Simulation summary

Q: What does harmonic transition-state theory on rev-vdW-DF2 give for the reaction MoCp2Cl2* + Zn* → MoCp2Cl* + ZnCl* on Mo(110) (remark: this method missed its lab check on barriers; the barrier may be far too high, as the path may not begin at the reactant's lowest pose; DFT didn't follow the whole path)?
A: The log10(k$_f$/s⁻¹) at 200 °C, per site at unit coverages is -5.4, the log10(k$_f$/s⁻¹) at 300 °C, per site at unit coverages is -2.1 and the log10(k$_f$/s⁻¹) at 400 °C, per site at unit coverages is 0.1.

Task: estimate the harmonic transition-state theory on optB88-vdW//rev-vdW-DF2 result for the elementary step HCOOH* → HCO* + OH* on Ir(211) at an F precoverage of 12.8 nm⁻² (lateral cell area: 1.09 nm²) (remark: the same calculation in rev-vdW-DF2 missed its lab check on clean surfaces' barriers; the barrier may be too high, as the path starts above the reactants' lowest state; the layer rearranges into a higher form than its reference, and a lower one may exist).
Answer: log10 k$_{fwd}$ (s⁻¹) at 200 °C -7.8, log10 k$_{fwd}$ (s⁻¹) at 300 °C -4.3, log10 k$_{fwd}$ (s⁻¹) at 400 °C -1.9 and log10 of the reactive sticking probability at 300 °C, assuming no blocking by the layer -11.7

Q: What does harmonic transition-state theory on r2SCAN+rVV10//rev-vdW-DF2 give for the bond scission of adsorbed Al(CH$_2$CHCH$_2$)(C$_2$H$_5$)$_2$ that gives Al(CH$_2$CHCH$_2$)(C$_2$H$_5$)* and C$_2$H$_5$* on the Al-terminated (100) surface of NiAl (remark: the same calculation in rev-vdW-DF2 missed its lab check on barriers)?
A: The log10 k$_{fwd}$ (s⁻¹) at 200 °C is 7.6, the log10 k$_{fwd}$ (s⁻¹) at 300 °C is 8.6, the log10 k$_{fwd}$ (s⁻¹) at 400 °C is 9.3, the log10 of the reverse reaction rate per site in s⁻¹ at unit coverages and 300 °C is 0.9 and the common logarithm of the reaction probability per molecule striking the surface from the gas at 300 °C is 0.0.

Task: estimate the harmonic transition-state theory on r2SCAN+rVV10//rev-vdW-DF2 result for the reaction Al(C2H5)3I* → Al(C2H5)3* + I* on Al/Cu-terminated η2-CuAl(001) (axes b < c < a) (remark: the same calculation in rev-vdW-DF2 missed its lab check on barriers; only an estimate, as no saddle converged).
Answer: log10 k$_{fwd}$ (s⁻¹) at 200 °C 6.2, log10 k$_{fwd}$ (s⁻¹) at 300 °C 7.4, log10 k$_{fwd}$ (s⁻¹) at 400 °C 8.3 and log10 of the reverse reaction rate per site in s⁻¹ at unit coverages and 300 °C 4.0